Calculated properties

## LiNbO3-type lithium osmate (R3c, no. 161)
DFT-PBEsol results
calculated band gap E_g: 0.0 eV

## Cs2S2O6 (P63mc)
r2SCAN+rVV10 results
calculated band gap E_g: 6.1 eV